compound & symmetry & theory & remark & enthalpy of formation [eV/atom] \\
\hline
MoRuNi$_2$ & I$\bar{4}$m2 & BEEF-vdW & - & -0.03 \\
RhCu4 & I4/m & AM05 & - & 0.04 \\
In$_6$P$_5$Sb & P3m1 & PET-OMat-S (machine-learned potential) & - & -0.18 \\
CGe7 & P3m1 & HSE06 & doubtful: it includes the strain energy of another functional's geometry & 0.37 \\
In$_2$CH$_2$ & P$\bar{3}$m1 & HSE06 & - & 0.66 \\
stannite-type Cu$_2$CdGeTe$_4$ & - & r2SCAN & - & -0.23 \\
TiIr & Cmcm & LDA & doubtful: it includes the strain energy of another functional's geometry & -0.88 \\
HfTiW & Imma & SCAN & doubtful: it includes the strain energy of another functional's geometry & -0.02 \\
BeCu$_2$GeSe$_4$ & I$\bar{4}$2m & r2SCAN & - & -0.43 \\
BaMgGa & P4/nmm & MACE-MPA-0 (machine-learned potential) & - & -0.32 \\
InGaSSe$_2$ & R3m & r2SCAN & doubtful: it includes the strain energy of another functional's geometry & -0.74 \\
aluminium vanadate (AlVO$_4$) & F$\bar{4}$3m & LAK & - & -2.88 \\
Mg$_3$GaN$_3$ & P4/mmm & r2SCAN & - & -0.57 \\
InB$_3$N$_4$ & P$\bar{4}$3m & PET-OMat-S (machine-learned potential) & - & -0.22 \\
Sc$_3$Zr & P4/mmm & HSE06 & doubtful: it includes the strain energy of another functional's geometry & 0.05 \\
La4Cu4O4SSe3 & P4mm & PBEsol & - & -2.06 \\
BaCu$_2$GeS$_3$Se & P1 & PBEsol & - & -0.79 \\
La$_2$Ir$_2$Cu & Immm & TM & doubtful: it includes the strain energy of another functional's geometry & -0.44 \\
Ta2WN3 & P-62c & LDA & - & -1.15 \\
Ti3MoS2Se6 & Pmm2 & revTPSS & doubtful: it includes the strain energy of another functional's geometry & -0.96 \\
Ga$_5$AlP$_4$As$_2$ & Pmm2 & r2SCAN & - & -0.53 \\
Sc$_2$ZrAlN & P4/mmm & MACE-MPA-0 (machine-learned potential) & - & -1.06 \\
MoCr2Al & Fm-3m & PBEsol & - & -0.01 \\
NaCaCdSb & F$\bar{4}$3m & r2SCAN & - & -0.59 \\
YSbSe & I4/mmm & optB88-vdW & - & -1.36 \\
VWNbRu & F$\bar{4}$3m & r2SCAN & - & -0.10 \\
HfTi$_2$N & Cmmm & r2SCAN & - & -1.15 \\
Ta$_2$CrFe & Fm$\bar{3}$m & RPA@PBEsol & doubtful: it includes the strain energy of another functional's geometry & -0.11 \\
CaAg$_3$Zn$_2$ & Cmmm & PET-OMAD-S (machine-learned potential) & - & -0.24 \\
In5GaSe6 & Cm & PET-OMat-S+D3(BJ) (machine-learned potential) & - & -0.48 \\
MnPtNi$_2$N & P4/mmm & MACE-MPA-0 (machine-learned potential) & - & -0.19 \\
GaAl$_3$B$_2$P$_6$ & P3m1 & PBEsol & - & -0.28 \\